cadmium silicon phosphide (I-42d) (-1.5% biaxial strain in the (001) plane) was studied in RS-DDH, where its theoretical direct band gap equals 2.090 eV. Measurements on unstrained CdSiP2 (chalcopyrite, I-42d) find a smallest direct gap of 2.71 eV (90 K, thermoreflectance).
Within HSE06, Bi3GaS3Te3 (Pm) (+2.4% biaxial strain in the (001) plane) is found to have a theoretical direct band gap of 1.167 eV and a 50th-percentile optical transition energy of 3.463 eV.
cubic perovskite potassium niobate was studied in MVS, where its theoretical direct band gap equals 2.763 eV.
AgCuBi2O2S2 (P-4m2) was studied in evGW0@r2SCAN, where its theoretical direct band gap equals 1.384 eV and its 50th-percentile optical transition energy equals 5.039 eV.
MgGaF5 (C2/c) (-3.6% biaxial strain in the (100) plane) was studied in revM06, where its theoretical direct band gap equals 10.57 eV.
Ag2CdZn3Ga2S8 (P1) was studied in r2SCAN, where its theoretical direct band gap equals 1.990 eV.
Within M08-SO, BaSrCa2Te8 (P422) is found to have a theoretical direct band gap of 3.432 eV.
Within HSE06, Be2CuAlTe4 (I-42m) is found to have a theoretical direct band gap of 2.514 eV, a VRH shear modulus G of 33.34 GPa, a modulus of elasticity (Hill average) of 83.35 GPa, a second-order elastic constant C11 of 86.85 GPa, a second-order elastic constant C12 of 40.82 GPa and a second-order elastic constant C13 of 39.69 GPa.
Within r2SCAN+D3(BJ)-ATM, C4H8N2O2Se (P-1) (at 3 GPa) is found to have a theoretical direct band gap of 2.474 eV.
GeSb2SeTe3 (Pm) was studied in HSE06, where its theoretical direct band gap equals 0.580 eV.
Within HSE06, BaSnZrTiO6 (P4mm) is found to have a theoretical direct band gap of 3.421 eV.
Rb2Na2Pb4SbAs3 (Cm) (+1% biaxial strain in the (001) plane) was studied in HSE06, where its theoretical direct band gap equals 0.924 eV, its reciprocal of the direction-averaged inverse hole effective mass equals 0.387 m₀, its strain energy equals 0.895 meV/atom and its direction-averaged in-plane stress σip (positive for tension) equals 0.420 GPa.
Ti3Ni3PtSb4 (Cm) (on the lattice of Ti3Ni3PtBi4) was studied in HSE06, where its theoretical direct band gap equals 1.150 eV.
Within DD-r2SCANH, β-Ge3N4 (P63/m) (+1.2% shear strain between [1-100] and [11-20]) is found to have a theoretical direct band gap of 4.381 eV.
Ba2SiSe2S2 (P2_1/m) was studied in r2SCAN, where its theoretical direct band gap equals 3.015 eV.
Within HSE06, PbTiAs2O8 (C2/m) is found to have a theoretical direct band gap of 4.135 eV and a 50th-percentile optical transition energy of 8.834 eV.